At the r2SCAN+U level, trigonal ZnMnSnF6 (10-10) [P-31c] (terminated by Zn (out of ZnMn), with a half layer of F, a half layer of F, Mn (out of ZnMn) and Sn2F4 beneath) shows a γ_surf of 0.3 J/m².

According to DFT-r2SCAN, orthorhombic mercury(II) hydroxide fluoride (001) [P212121] (OHF-terminated, with Hg beneath) has a γ_surf of 0.5 J/m².

At the DFT-r2SCAN level, orthorhombic calcium magnesium silicide (001) [Pnma] (Ca-terminated, with Si beneath) shows a γ_surf of 0.9 J/m².

According to DFT-r2SCAN, hexagonal Nb2PtGa3 (10-11) [P63/mmc] (terminated by a half layer of Pt, with 2 Ga beneath) has a γ_surf of 1.9 J/m².

At the r2SCAN+rVV10 level, the (010) surface of InTeCl [P21/c] (ending in Cl over In) shows a γ_surf of 0.3 J/m².

According to r2SCAN+rVV10, triclinic NbSbF10 (001) [P-1] (F-terminated, with F and F beneath) has a γ_surf of 0.1 J/m².

At the DFT-r2SCAN level, the (110) surface of Ti6Ga2O [Fm-3m] (ending in 2 Ti over Ti2Ga2O) shows a γ_surf of 2.2 J/m².

According to DFT-r2SCAN, orthorhombic sodium triniobate (101) [Ibam] (terminated by a half layer of O, with O beneath) has a γ_surf of 1.0 J/m².